Calculated properties

Within OFR2, SrIn5 [P6/mmm] (remark: doubtful: it includes the strain energy of another functional's geometry) is found to have an enthalpy of formation of -0.28 eV per atom.